{"formula": "initial complex of ReF6 with AlI3 on the gas-phase ligand-exchange pathway to ReF5I + AlFI2", "case": "multiplicity = 2", "xc": "r2SCAN-D4//ωB97X-D3(BJ)", "remark": "not checked against measurements; strong spin-orbit coupling is left out", "ΔH(298 K) relative to separated reactants [kJ mol⁻¹]": -51.3}
{"formula": "product complex (PC) of the gas-phase protolysis reaction PtF6 + CH3CH(CH3)OH → Pt(CH3CH(CH3)O)F5 + HF", "case": "multiplicity = 3", "xc": "r2SCAN-D4//ωB97X-D3(BJ)", "remark": "not checked against measurements; strong spin-orbit coupling is left out", "ΔH(298 K) relative to separated reactants [kJ mol⁻¹]": -153.8}
{"formula": "reactant complex of the gas-phase oxidative addition Ru(chd)(CO)2 + H2S → RuH(chd)(SH)(CO)2", "case": "singlet; chd: 1,3-cyclohexadiene", "xc": "PBE0-D3(BJ)//ωB97X-D3(BJ)", "remark": "not checked against measurements", "ΔH(298 K) relative to separated reactants [kJ mol⁻¹]": -91.8}
{"formula": "reactant complex (RC) of the protolysis Al(CH3)2(OH)(g) + H2O(g) → Al(CH3)(OH)2(g) + CH4(g)", "case": "singlet state", "xc": "r2SCAN-D4//ωB97X-D3(BJ)", "remark": "not checked against measurements", "ΔH(298 K) relative to separated reactants [kJ mol⁻¹]": -75.8}
{"formula": "product complex of the gas-phase silylation Ir(cod)Cp + SiH4 → Ir(SiH3)(cod) + CpH", "case": "singlet; cod: 1,5-cyclooctadiene", "xc": "PW6B95-D3(BJ)//ωB97X-D3(BJ)", "remark": "not checked against measurements", "ΔH(298 K) relative to separated reactants [kJ mol⁻¹]": -6.2}
{"formula": "reactant complex of the gas-phase ligand exchange Co(tmeda)Cl2 + Al(C2H5)3 → Co(tmeda)(C2H5)Cl + Al(C2H5)2Cl", "case": "quartet; tmeda: tetramethylethylenediamine", "xc": "PBE0-D3(BJ)//ωB97X-D3(BJ)", "remark": "not checked against measurements", "ΔH(298 K) relative to separated reactants [kJ mol⁻¹]": -80.6}
{"formula": "the reactant complex of the gas-phase protolysis NbH3Cp2 + HCOOH → NbH3(HCOO)Cp + CpH", "case": "singlet", "xc": "PBE0-D3(BJ)//ωB97X-D3(BJ)", "remark": "not checked against measurements", "ΔH(298 K) relative to separated reactants [kJ mol⁻¹]": -39.1}
{"formula": "the product complex of the gas-phase ligand exchange RuF5 + BCl3 → RuClF4 + BCl2F", "case": "quartet", "xc": "r2SCAN-D4//ωB97X-D3(BJ)", "remark": "not checked against measurements", "ΔH(298 K) relative to separated reactants [kJ mol⁻¹]": -133.1}
{"formula": "initial complex of MoH(O)2Br with BH3 on the gas-phase ligand-exchange pathway to MoH2(O)2 + BH2Br", "case": "singlet state", "xc": "ωB97M-V//ωB97X-D3(BJ)", "remark": "not checked against measurements", "ΔH(298 K) relative to separated reactants [kJ mol⁻¹]": -141.1}
{"formula": "the reactant complex of the gas-phase ligand exchange CoCl2 + SiH3N(CH3)2 → Co(N(CH3)2)Cl + SiH3Cl", "case": "quartet", "xc": "r2SCAN-D4//ωB97X-D3(BJ)", "remark": "not checked against measurements", "ΔH(298 K) relative to separated reactants [kJ mol⁻¹]": -116.1}
{"formula": "product complex for the gas-phase protonolysis reaction HfH(CH3O)3 + H2 → HfH2(CH3O)2 + CH3OH", "case": "singlet state", "xc": "PW6B95-D3(BJ)//ωB97X-D3(BJ)", "remark": "not checked against measurements", "ΔH(298 K) relative to separated reactants [kJ mol⁻¹]": 114.0}
{"formula": "reactant complex (RC) of the protolysis Ti(NH2)3Cl(g) + NH3(g) → Ti(NH2)4(g) + HCl(g)", "case": "singlet state", "xc": "ωB97M-V//ωB97X-D3(BJ)", "remark": "not checked against measurements", "ΔH(298 K) relative to separated reactants [kJ mol⁻¹]": -39.5}
{"formula": "reactant complex of the gas-phase reaction Ru(C2H5)Cp(CO)2 + Si(OH)2(OSiH3)2 → Ru(OSi(OH)(OSiH3)2)Cp(CO)2 + C2H6", "case": "singlet; second reactant: a molecular model of a geminal silanol; surface modeled: silica", "xc": "r2SCAN-D4//ωB97X-D3(BJ)", "remark": "not checked against measurements", "ΔH(298 K) relative to separated reactants [kJ mol⁻¹]": -24.2}
{"formula": "reactant complex of the gas-phase protolysis Ni(tmeda)Cl2 + HN(CH3)2 → Ni(N(CH3)2)(tmeda)Cl + HCl", "case": "triplet; tmeda: tetramethylethylenediamine", "xc": "PBE0-D3(BJ)//ωB97X-D3(BJ) (ωB97X-V for some structures)", "remark": "not checked against measurements", "ΔH(298 K) relative to separated reactants [kJ mol⁻¹]": -73.4}
{"formula": "the product complex of the gas-phase ligand exchange NbH2F3 + SiH4 → NbH3F2 + SiH3F", "case": "singlet", "xc": "r2SCAN-D4//ωB97X-D3(BJ)", "remark": "not checked against measurements", "ΔH(298 K) relative to separated reactants [kJ mol⁻¹]": -12.9}
{"formula": "initial complex of W(CH3)3F3 with Al(CH3)3 on the gas-phase ligand-exchange pathway to W(CH3)4F2 + Al(CH3)2F", "case": "singlet state", "xc": "PW6B95-D3(BJ)//ωB97X-D3(BJ)", "remark": "not checked against measurements", "ΔH(298 K) relative to separated reactants [kJ mol⁻¹]": -59.5}
{"formula": "intermediate species in the vapor-phase ligand exchange of IrCl(CO)3 with SiH2Cl2 producing IrH(CO)3 and SiHCl3", "case": "on the singlet surface, with no reacting bonds present except the existing Ir–Cl and the new Ir–H", "xc": "r2SCAN-D4//ωB97X-D3(BJ)", "remark": "not checked against measurements", "ΔH(298 K) relative to separated reactants [kJ mol⁻¹]": -59.3}
{"formula": "Nb(CH3)3Cl2···SiF2 reactant complex on the gas-phase insertion pathway to Nb(SiClF2)(CH3)3Cl", "case": "singlet state", "xc": "PBE0-D3(BJ)//ωB97X-D3(BJ)", "remark": "not checked against measurements", "ΔH(298 K) relative to separated reactants [kJ mol⁻¹]": -20.6}
{"formula": "post-reaction complex for the gas-phase ligand metathesis IrCl3 + AlI3 → IrCl2I + AlClI2", "case": "multiplicity = 3", "xc": "ωB97M-V//ωB97X-D3(BJ)", "remark": "not checked against measurements; strong spin-orbit coupling is left out", "ΔH(298 K) relative to separated reactants [kJ mol⁻¹]": -239.1}
{"formula": "initial complex of Ta(CH3O)5 with Zn(C2H5)2 on the gas-phase ligand-exchange pathway to Ta(C2H5)(CH3O)4 + Zn(C2H5)(CH3O)", "case": "singlet state", "xc": "r2SCAN-D4//ωB97X-D3(BJ)", "remark": "not checked against measurements", "ΔH(298 K) relative to separated reactants [kJ mol⁻¹]": -48.2}
{"formula": "reactant complex (RC) of the protolysis Nb(CH3O)F4(g) + CH3OH(g) → Nb(CH3O)2F3(g) + HF(g)", "case": "singlet state", "xc": "r2SCAN-D4//ωB97X-D3(BJ)", "remark": "not checked against measurements", "ΔH(298 K) relative to separated reactants [kJ mol⁻¹]": -88.6}
{"formula": "the product complex of the gas-phase ligand exchange Hf(N(CH3)2)4 + Si2H6 → HfH(N(CH3)2)3 + CH3N(CH3)SiH2SiH3", "case": "singlet", "xc": "r2SCAN-D4//ωB97X-D3(BJ)", "remark": "not checked against measurements", "ΔH(298 K) relative to separated reactants [kJ mol⁻¹]": 3.4}
{"formula": "initial complex of SiH2I2 with AlI3 on the gas-phase ligand-exchange pathway to SiHI3 + AlHI2", "case": "singlet state", "xc": "ωB97M-V//ωB97X-D3(BJ)", "remark": "not checked against measurements", "ΔH(298 K) relative to separated reactants [kJ mol⁻¹]": -40.6}
{"formula": "product complex of the gas-phase ligand exchange Sn(N(CH3)2)4 + BH3 → SnH(N(CH3)2)3 + BH2N(CH3)2", "case": "singlet state", "xc": "PW6B95-D3(BJ)//ωB97X-D3(BJ)", "remark": "not checked against measurements", "ΔH(298 K) relative to separated reactants [kJ mol⁻¹]": -241.8}
{"formula": "the reactant complex of the gas-phase protolysis AlF3 + PH3 → Al(PH2)F2 + HF", "case": "singlet", "xc": "r2SCAN-D4//ωB97X-D3(BJ)", "remark": "not checked against measurements", "ΔH(298 K) relative to separated reactants [kJ mol⁻¹]": -87.4}
{"formula": "product complex of the gas-phase ligand exchange Rh(hfac)(CO)2 + SiH(CH3)3 → RhH(CO)2 + Si(CH3)3(OC(CF3)(CHC(CF3)(O)))", "case": "singlet; hfac: hexafluoroacetylacetonate", "xc": "PBE0-D3(BJ)//ωB97X-D3(BJ)", "remark": "not checked against measurements", "ΔH(298 K) relative to separated reactants [kJ mol⁻¹]": 24.0}
{"formula": "the reactant complex of the gas-phase protolysis Ru(acac)2(CO)2 + N2H4 → Ru(NH2NH)(acac)(CO)2 + Hacac", "case": "singlet; Hacac: acetylacetone (enol), acac: acetylacetonate", "xc": "PBE0-D3(BJ)//ωB97X-D3(BJ)", "remark": "not checked against measurements", "ΔH(298 K) relative to separated reactants [kJ mol⁻¹]": -32.9}
{"formula": "reactant complex (RC) for NbCl5 + CH3C(O)OH → Nb(CH3C(O)O)Cl4 + HCl (protolysis, gas phase)", "case": "singlet state", "xc": "PW6B95-D3(BJ)//ωB97X-D3(BJ)", "remark": "not checked against measurements", "ΔH(298 K) relative to separated reactants [kJ mol⁻¹]": -84.1}
{"formula": "reactant complex of the gas-phase oxidative addition IrCp(CO) + Cl2 → IrCpCl2(CO)", "case": "multiplicity = 3", "xc": "ωB97M-V//ωB97X-D3(BJ)", "remark": "not checked against measurements; strong spin-orbit coupling is left out", "ΔH(298 K) relative to separated reactants [kJ mol⁻¹]": -5.0}
{"formula": "reactant complex (RC) of the protolysis MoI4(g) + HCOOH(g) → Mo(HCOO)I3(g) + HI(g)", "case": "multiplicity = 3", "xc": "PW6B95-D3(BJ)//ωB97X-D3(BJ)", "remark": "not checked against measurements", "ΔH(298 K) relative to separated reactants [kJ mol⁻¹]": -44.5}
{"formula": "reactant complex of the gas-phase abstraction ScCp2Cl + GeH3 → ScCp2 + GeH3Cl", "case": "multiplicity = 2", "xc": "PBE0-D3(BJ)//ωB97X-D3(BJ)", "remark": "not checked against measurements", "ΔH(298 K) relative to separated reactants [kJ mol⁻¹]": -41.2}
{"formula": "product complex of the gas-phase abstraction MoH2(EtCp)2 + O → MoH(EtCp)2 + OH", "case": "multiplicity = 3", "xc": "PW6B95-D3(BJ)//ωB97X-D3(BJ)", "remark": "not checked against measurements", "ΔH(298 K) relative to separated reactants [kJ mol⁻¹]": -357.6}